ordered Sr0.5Ba0.5RuO3 (#225) was studied in DFT-PBE (remark: doubtful), where its magnetic moment per atom equals 0.4 μB per atom. Within DFT-PBE, CuMnSb (I-4m2) is found to have a magnetic moment per atom of 0.0 μB per atom. Rh3Co7 (#156) (ε_biax = -1% in the (0001) plane) was studied in DFT (LDA), where its magnetic moment per atom equals 1.2 μB per atom. Ca2CrNiO5 (#46) was studied in PBE+U, where its magnetic moment per atom equals 0.4 μB per atom. Ag3MnO3 (#136) was studied in PBE+U, where its magnetic moment per atom equals 0.5 μB per atom. CrPbO4 (#65) (+1% (001) biaxial strain, out-of-plane dimension fixed) was studied in DFT-PBEsol, where its magnetic moment per atom equals 0.3 μB per atom. Mn5NiO8 (#166) was studied in DFT-PBE (remark: not the ground state; doubtful: the run may have ended in a false, metastable or unconverged electronic or spin state), where its magnetic moment per atom equals 1.5 μB per atom. Within RPBE, HCrO2 (#6) (+2.4% uniaxial strain parallel to [001]) is found to have a magnetic moment per atom of 0.0 μB per atom. SnReSe4 (#10) was studied in rev-vdW-DF2, where its magnetic moment per atom equals 0.1 μB per atom. Mg2GdYNi8 (#160) was studied in PBE+U, where its magnetic moment per atom equals 0.6 μB per atom. Cr2Co3O8 (#64) was studied in PBE+U, where its magnetic moment per atom equals 0.8 μB per atom. SrPbRu2O6 (#121) was studied in DFT-r2SCAN, where its magnetic moment per atom equals 0.4 μB per atom.